Calculated properties

We ran r2SCAN on a-InGaZnO4 with interstitial O (q = -1, d(O–Ga) = 2.02 Å, d(O–Zn) = 2.02, 2.11 Å) (remark: a learned potential made the glass) and found that its net Bader charge of that oxygen atom is -0.95 e.